{"formula": "wurtzite ZnO in which Li replaces 4.17% of the cations and 2.08% of the O sites are left vacant for charge compensation", "case": "stress-free, single Zn₄₆Li₂O₄₇ special quasirandom structure, collective polarization reversal through the hexagonal-BN-like intermediate", "xc": "r²SCAN+rVV10", "remark": "this method missed its lab check; real films switch at far lower fields", "Ec,int from the path's maximum slope, forward direction [MV/cm]": 16.4, "theoretical intrinsic coercivity from the steepest slope of the polarization-reversal path, backward [MV/cm]": 15.9}
{"formula": "β-Si₃N₄", "case": "Pd(Si) defect, charge +1, spin 1/2, about Cs symmetry, nucleus: Si with 4 N at 1.71 to 1.75 Å, 3.13 Å from the atom with the most spin", "xc": "DFT-HSE06", "remark": "the isotropic part lacks core polarization", "isotropic hyperfine interaction with the ²⁹Si nucleus [MHz]": -5.28, "anisotropic ²⁹Si hyperfine constant b (A∥ = a + 2b) [MHz]": -1.41}
{"formula": "amorphous Ga₂O₃", "case": "O atom (bonded to 3 Ga; 3.82 Å from the defect) at an O vacancy (charge 0; the missing O was bonded to 3 Ga; nearest metals Ga at 1.6 Å, Ga at 1.6 Å, Ga at 2.7 Å, Ga at 3.1 Å and Ga at 3.6 Å)", "xc": "LAK on r²SCAN geometries", "remark": "such values missed their lab check; a learned potential made the glass", "electric quadrupole coupling constant C_Q of the O-17 nucleus [MHz]": 5.95}
{"formula": "Ga vacancy (V_Ga) near the heterojunction of pseudomorphic Al₀.₂₅Ga₀.₇₅N with GaN(0001)", "case": "GaN side of interface 1, the Ga-face (0001) of GaN facing Al₀.₂₅Ga₀.₇₅N, 3.6 Å in, 4 N neighbours", "xc": "DFT-HSE06", "remark": "one site in one model; the defect moves or rebonds away from this site; includes a wider rearrangement of the stack; this method missed its lab check; includes rebonding", "position of the vertical +4 → +3 level above the top of the valence band of GaN [eV]": 1.23, "structural relaxation energy after vertical charging, q = +4 to q = +3 [eV]": 1.08, "position of the vertical +3 → +4 level above the top of the valence band of GaN [eV]": -0.48, "structural relaxation energy after vertical charging, q = +3 to q = +4 [eV]": 0.63, "ΔQ (+4/+3) [amu^½ Å]": 6.4}
{"formula": "the gas-phase ligand exchange MoH2(O)Cl2 + SiH4 → MoH3(O)Cl + SiH3Cl", "xc": "PW6B95-D3(BJ)//ωB97X-D3(BJ)", "remark": "not checked against measurements", "ΔH_rxn at 298 K [kJ mol⁻¹]": 5.3}
{"formula": "GaN:Zn,Sn (4.17 and 4.17 cat%, respectively), layered hexagonal structure with the layers fixed flat", "case": "cell and ions relaxed to zero stress, single Ga₄₄Zn₂Sn₂N₄₈ SQS cell", "xc": "r²SCAN+rVV10", "remark": "not checked against measurements", "lattice parameter a [Å]": 3.317, "c-axis length [Å]": 4.731}
{"formula": "a-Ga-Zn-O (cation ratio Ga:Zn = 1:1)", "case": "H atom (neighbours Ga at 1.59 Å (which has 2 O), Ga at 1.86 Å (4 O); nearest O at 2.41 and 2.47 Å) at an O vacancy with one H 2.4 Å away (charge -1; as H on metal; the missing O was bonded to 1 Ga and 2 Zn; the metals nearest to the vacant site are Ga at 1.4 Å, Zn at 1.6 Å, Zn at 1.7 Å, Ga at 3.3 Å and Ga at 3.4 Å)", "xc": "HSE06 on r²SCAN geometries", "remark": "such values missed their lab check, which had only other elements; a learned potential made the glass; metals trap two of the electrons", "²H NMR quadrupolar coupling parameter C_Q [MHz]": 0.079, "electric field gradient asymmetry parameter": 0.31}
{"formula": "F at an interstitial site in amorphous In-Ga-Zn oxide (In:Ga:Zn = 4:1:1 at. ratio)", "case": "site where it relaxes to a fluoride ion in the -1 charge state, F coordinated to two In (2.15, 2.16 Å) and one Zn (2.48 Å), Fermi level at the CBM, referenced to ½F₂", "xc": "HISS", "remark": "a learned potential made the glass; not checked against measurements; one site in one model; includes a lasting rearrangement of the glass", "defect formation energy, q = -1 [eV]": -3.94}
{"formula": "surface reaction H₂O₂_ads → OOH_ads + H_ads on Rh(111) with 11.9 × 10¹⁴ cm⁻² of preadsorbed O", "case": "1.01 nm² of surface per periodic cell", "xc": "optB88-vdW//rev-vdW-DF2", "remark": "the same calculation in rev-vdW-DF2 missed its lab check on clean surfaces' barriers", "energy barrier for the surface reaction from the adsorbed initial state [eV]": 1.19, "apparent activation energy relative to the gas-phase reactant [eV]": 0.45}
{"formula": "thermal ALD of Pt on Pt(111) from Pt(MeCp)(CH3)3, then NH3, then H2", "case": "doses: 10 Pa for 2 s then 100 Pa for 10 s then 100 Pa for 10 s, with 5 s purges", "xc": "a mean-field microkinetic model on rev-vdW-DF2 (worse than guessing on published processes)", "remark": "this model missed its lab check; the model has no sink for the precursor's carbon, so any that stays limits growth; no sign that the precursor is stable; the precursor may go on decomposing, so the real window may end far lower; the film may be impure", "upper edge of the ALD window within the scanned range of 50 to 400 °C [°C]": 400}
{"formula": "polar orthorhombic (Pca21) Hf0.5Zr0.5O2 with La on 9.38% of the cation sites and V on 9.38% of the cation sites", "case": "stress-free, one quasi-random Hf13Zr13La3V3O64 cell, single domain, axis 1 the long one and 3 along the polarization as counted from fluorite", "xc": "DFT-PBEsol", "remark": "not checked against measurements; the polar phase is strongly distorted", "e31 [C m⁻²]": -3.97, "e32 [C m⁻²]": -2.53, "e15 [C m⁻²]": -0.48, "e24 [C m⁻²]": 0.84}
{"formula": "ClF3 adsorbed on W(110), with half a layer of O in threefold hollows (2×1)", "case": "coverage 0.88 per nm², reacted: split into Cl (on W) and 3 × F (on W), 3 Cl-F bonds opened", "xc": "rev-vdW-DF2", "shortest Cl-W bond length between adsorbate and surface [Å]": 2.48}
{"formula": "Si–Si bond rupture in aqueous medium with F⁻ as the etching species (silicon represented by the cluster Si(OH)₃–SiH₂SiH₃)", "case": "with 3 extra explicit water molecules and 1 M etchant, via an associative route", "xc": "PBE0-D3(BJ)/SMD//B3LYP-D4", "remark": "this method missed its lab check; the change with temperature is unreliable", "log10 of the Eyring rate constant per bond (s⁻¹) at 80 °C and 1 M etchant": 4.6}
{"formula": "a-Ga-Zn-O (cation ratio Ga:Zn = 2:1)", "case": "O atom (bonded to 2 Ga and 1 Zn; 3.29 Å from the defect) at an O vacancy holding two H (charge 0; as two H on metals; the missing O was bonded to 3 Ga; nearest metals Ga at 1.8 Å, Ga at 2.1 Å, Ga at 2.2 Å, Zn at 3.4 Å and Ga at 3.5 Å)", "xc": "DFT-r2SCAN", "remark": "not checked against measurements; a learned potential made the glass; with the core hole its sign may differ", "initial-state O 1s core-level binding energy shift relative to the O average in the defect-free film [eV]": -0.14, "defect-induced initial-state shift in the O 1s binding energy of the same atom [eV]": 0.06}
{"formula": "4H-SiC", "case": "P(Si)-Vac(C) associate, 4H polytype, charge +2, C3v symmetry, local vibrational mode: the only one, mostly of atoms other than the defect's P, in a phonon gap", "xc": "DFT-r2SCAN", "fraction of the mode's kinetic energy on a C atom 1.82 Å from the defect's P atom (largest fraction among 3 such atoms)": 0.19, "fraction of the mode's kinetic energy on a C atom 1.82 Å from the defect's P atom (2nd largest fraction among 3 such atoms)": 0.16, "squared amplitude of the normalized mass-weighted eigenvector on a C atom close to the defect": 0.13, "fraction of the mode's kinetic energy on a C atom 1.82 Å from the defect's P atom (3rd largest fraction among 3 such atoms)": 0.06}
{"formula": "theta-TaN", "sg": "P-6m2", "case": "As on N's site next to a vacancy of N, in the lowest form on its migration path", "xc": "DFT-r2SCAN", "remark": "a doubtful electronic state; not checked against measurements", "local magnetic moment on the solute atom [Bohr magnetons]": 0.0, "defect-induced magnetic moment change ΔM [Bohr magnetons]": 0.7}
{"formula": "In vacancy near the interface of Al₂O₃ on an In-terminated InP(001) surface", "case": "1.2 Å into the InP from interface 1, the upper cation-terminated (001) face of InP against Al2O3, at a site bonded to 2 O + 2 P, Fermi level at the VBM of InP, against tetragonal In", "xc": "DFT-r2SCAN", "remark": "one site in one model; includes a wider rearrangement of the stack; not converged with the cell's size; not checked against measurements", "formation energy (q = +1) [eV]": 1.57}
{"formula": "a-GeO₂", "case": "reaction Ge-O + CH3OH → Ge-OCH3 + H-O of one molecule with one Ge-O bond, one scissile bond of 1.77 Å selected for a low-lying transition state, with 4 O around the target Ge and 2 Ge around the leaving O, whose other bond is at 124° to it", "xc": "PBE0-D3(BJ) on r²SCAN+rVV10 geometries", "remark": "barely checked against measurements; a learned potential made the glass; probably about 0.2 eV too low, to judge by coupled cluster on molecules", "energy of the transition state with respect to the separated reactants (free molecule and glass) [eV]": -0.07}
{"formula": "near-surface diffusion of N away from the bulk in Si/Ti-terminated TiSi(210)", "case": "axes b < c < a, the most weakly bound atom of an adsorbed layer of 5.1 N atoms/nm² (5 per cell), with the others left on the surface, from its most stable site 2.15 to 4.3 Å deep to that up to 2.15 Å deep", "xc": "rev-vdW-DF2", "remark": "not checked against measurements", "Ea (overall, without ZPE) [eV]": 1.10, "barrier zero-point correction ΔZPE [eV]": 0, "pre-exponential factor at 300 °C [s⁻¹]": 4.9e+12}
{"formula": "amorphous In₂O₃", "case": "In atom (bonded to 6 O; 3.41 Å from the defect) at interstitial H (charge -1; as H on metal; nearest metals In at 1.9 Å, In at 2.1 Å, In at 2.9 Å, In at 3.3 Å and In at 3.4 Å)", "xc": "HSE06 on r²SCAN geometries", "remark": "such values missed their lab check, which had only other elements; a learned potential made the glass; usually not the lowest form at this charge; the sign means little, as η is near 1", "¹¹⁵In quadrupolar coupling constant C_Q [MHz]": -135}
{"formula": "hydroxylated h-La₂O₃(0001) slab carrying 10.0 OH groups per nm²", "case": "band of the O-H stretch of weakly hydrogen-bonded OH bonded to three La (the lower in wavenumber of 2 such; one mode per cell), cell covering 1.2 square nanometres", "xc": "r²SCAN+rVV10", "remark": "one of several forms of this termination", "d_avg of the bonds involved in the stretching mode [Å]": 0.966, "Cartesian harmonic force constant k coupling the two atoms along their bond [eV/Å²]": 47.6, "length of the H···O hydrogen bond [Å]": 2.23}
{"formula": "zinc-blende GaAs", "sg": "F-43m", "case": "Se on As's site next to a vacancy of As, net spin 0 μB at charge 0 and 1 μB at charge -1", "xc": "DD-r²SCAN", "remark": "one charge is never the lowest (negative U); the same atoms are lower as another defect; it has rearranged away from the named sites; such values missed their lab check", "lattice relaxation energy in charge state -1, starting from the relaxed structure of charge state 0 [eV]": 0.87}
{"formula": "zincblende boron nitride", "case": "B-site Zn, charge 0, spin 1/2, about C3v symmetry, nucleus: N with 3 B at 1.50 to 1.53 Å and 1 Zn at 1.81 Å, 2.96 Å from the atom with the most spin, mean of 3 alike", "xc": "DFT-HSE06", "¹⁴N Fermi contact hyperfine constant [MHz]": 1.37, "¹⁴N anisotropic hyperfine constant b (A∥ = a + 2b) [MHz]": 3.07, "e²Qq/h (¹⁴N) [MHz]": -1.76, "asymmetry parameter η": 0.26, "atomic spin population (Voronoi partitioning) [electrons]": 0.048, "l = 0 projected spin population in the atom's PAW sphere [electrons]": 0.001}
{"formula": "gas-phase ligand exchange PtH2(MeCp)(CH3) + AlH3 → PtH3(MeCp) + AlH2(CH3)", "xc": "PW6B95-D3(BJ)//ωB97X-D3(BJ)", "remark": "not checked against measurements", "ΔH_rxn at 298 K [kJ mol⁻¹]": -65.8}